| Crystal | Space group | Case | Method | Remark | Work function [eV] |
|---|---|---|---|---|---|
| (100) Zr2TaGe2 surface | P4/mbm | 3.5 Å thick film | PBEsol | - | 4.0 |
| (001) Ta2W surface | I4/mmm | 4.9 Å thick film | r2SCAN+SOC | - | 3.6 |
| (010) RuAl2 surface | Fddd | 12.0 Å thick film | r2SCAN | - | 4.9 |
| (100) ZrCuSi2 surface | P4/nmm | 7.4 Å thick film | PBEsol | - | 4.4 |
| Hf3RhS6 | R-3 | (11-20) surface, 9.1 Å film | r2SCAN+SOC | - | 5.1 |
| (110) Au2GaSb surface | I-42d | 9.6 Å thick film | LDA | doubtful: the cell's symmetry or starting geometry may have kept it from a lower structure | 4.7 |
| (100) NbAu4 surface | I4/m | 9.6 Å thick film | HSE06 | - | 5.0 |
| (100) Ta3As surface | I-4 | 12.9 Å thick film | r2SCAN | - | 3.7 |
| (11-20) TiPd4Al3 surface | R-3m | 4.3 Å thick film | WC | - | 4.5 |
| LiTaRuSi | F-43m | (110) surface, 14.8 Å film | HSE06 | - | 3.4 |
| YZrAs | - | (100)-oriented film, thickness: approx. 8 Å, indexing: ordered cell, substitution: Tb for outermost Y | PBEsol | - | 3.4 |
| (110) Pt2Ni3 surface | I4/mmm | 7.6 Å thick film | r2SCAN | - | 5.2 |